{"formula": "α-GaN", "case": "(Mn_Ga + H_i) complex, charge 0, spin 5/2, about C3v symmetry, nucleus: Mn with 1 H at 1.90 Å and 4 N at 2.00 to 2.46 Å, part of the defect and with the most spin", "xc": "DD-PBE0 on HSE06 geometries", "remark": "not checked against measurements", "nuclear quadrupole coupling constant of ⁵⁵Mn [MHz]": 123}
{"formula": "diamond cubic Si", "case": "(Au_Si + Mn_i) complex, charge 0, spin 2, about Cs symmetry, nucleus: Mn with 9 Si at 2.50 to 2.77 Å and 1 Au at 2.54 Å, part of the defect and with the most spin", "xc": "DFT-HSE06", "remark": "not checked against measurements; sensitive to the k-mesh", "nuclear quadrupole coupling constant of ⁵⁵Mn [MHz]": -31.2, "nuclear quadrupole coupling asymmetry η": 0.41}